When GaIn3AsSb3 on +0.9%-strained InAs (cation first) is calculated with VASP (LAK) (remark: positive if it keeps its carrier in the second material), the valence band discontinuity is -0.606 eV and the ΔECB is 0.278 eV.